{"compound": "dichromium phosphide", "space_group": "No. 225", "method": "PBEsol", "enthalpy of formation [eV atom⁻¹]": -0.1}
{"compound": "Ba2BiSbO6", "space_group": "Cm", "system": "2 + 2 superlattice", "method": "r²SCAN", "enthalpy of formation [eV atom⁻¹]": -2.2}
{"compound": "ReGaSi (rhenium gallium silicide)", "space_group": "No. 129", "method": "r²SCAN", "enthalpy of formation [eV atom⁻¹]": -0.3}
{"compound": "AsCuMgPY", "space_group": "No. 156", "system": "superlattice, 2/2 stacking", "method": "vdW-DF2", "enthalpy of formation [eV atom⁻¹]": -0.9}
{"compound": "Ba₃SSe₂", "space_group": "No. 164", "method": "HSE06", "enthalpy of formation [eV atom⁻¹]": -2.3}
{"compound": "Au-Sn compound Au₅Sn", "space_group": "No. 155", "experiment": "formation enthalpy = -34.8 kJ/mol (ζ′, hcp)", "method": "LDA", "remark": "doubtful: it includes the strain energy of another functional's geometry", "enthalpy of formation [eV atom⁻¹]": 0.0}
{"compound": "Co2Cu3Pd3", "space_group": "Pmmm", "system": "1 + 1 superlattice", "method": "HSE06", "remark": "doubtful: it relaxed to a cell whose proportions differ from the given one's by over 8%", "enthalpy of formation [eV atom⁻¹]": -0.2}
{"compound": "Fe-Pd-Ni compound Fe₃Pd₄Ni", "space_group": "No. 139", "method": "r²SCAN", "enthalpy of formation [eV atom⁻¹]": -0.1}
{"compound": "GeHfO3", "space_group": "R3m", "method": "SevenNet-l3i5 (machine-learned potential)", "enthalpy of formation [eV atom⁻¹]": -2.5}
{"compound": "La-Cu-Hg compound LaCuHg₂", "space_group": "No. 63", "method": "HSE06", "enthalpy of formation [eV atom⁻¹]": -0.4}
{"compound": "Rb₂AgAuC₄ (rubidium silver gold carbide)", "space_group": "No. 47", "system": "superlattice, 1/1 stacking", "method": "r²SCAN", "enthalpy of formation [eV atom⁻¹]": 0.2}
{"compound": "GeRu₄Si", "space_group": "No. 26", "system": "superlattice, 1/1 stacking", "method": "MS-PBEl", "remark": "doubtful: it includes the strain energy of another functional's geometry", "enthalpy of formation [eV atom⁻¹]": -0.3}
{"compound": "Mn-V-Mo compound MnV₂Mo", "space_group": "No. 71", "method": "PBEsol", "enthalpy of formation [eV atom⁻¹]": -0.1}
{"compound": "AsPTa₂", "space_group": "No. 44", "system": "superlattice, 1/1 stacking", "method": "PET-OMat-S (machine-learned potential)", "enthalpy of formation [eV atom⁻¹]": -0.7}
{"compound": "BiGePSnZn", "space_group": "No. 1", "method": "PBEsol", "enthalpy of formation [eV atom⁻¹]": 0.1}
{"compound": "SrCaIr₂O₆ (strontium calcium iridium oxide)", "space_group": "No. 12", "system": "superlattice, 2/2 stacking", "method": "HSE06", "enthalpy of formation [eV atom⁻¹]": -1.7}